Simulation summary

HISS predicts that an O dangling bond (backed by one Al and one H) with F in place of the O near the interface of amorphous Al2O3 on monolayer WSe2 (1.9 Å into the amorphous Al2O3 from interface 2) (remark: one site in one model; includes a wider rearrangement of the stack; not checked against measurements) has a passivation reaction energy (negative if exothermic) exchanging atoms with F2 molecules and O2 molecules (Fermi level at mid-gap of monolayer WSe2) of -1.80 eV.